[PBEsol+DMFT] Zr2PdAu3 [P4mm]: largest lasting moment of a d shell in the paramagnet = 0.015 μB, largest instantaneous moment of a d shell = 0.770 μB, mass enhancement of the quasiparticles = 1.002